Calculated properties

Calculations on gaseous Ni(OAc)2 (name: bis(acetato)nickel) with G0W0@ωB97X-D3(BJ)//ωB97X-D3(BJ) (remark: not checked against measurements; a ground state's spin is unsure) yield an ionization energy of occupied level 25, counted from the highest, degenerate levels grouped of 16.5 eV, an ionization energy of occupied level 26, counted from the highest, degenerate levels grouped of 16.7 eV, an ionization energy of occupied level 27, counted from the highest, degenerate levels grouped of 16.8 eV, an ionization energy of occupied level 28, counted from the highest, degenerate levels grouped of 18.6 eV, an ionization energy of occupied level 29, counted from the highest, degenerate levels grouped of 24.4 eV and an ionization energy of occupied level 30, counted from the highest, degenerate levels grouped of 30.2 eV.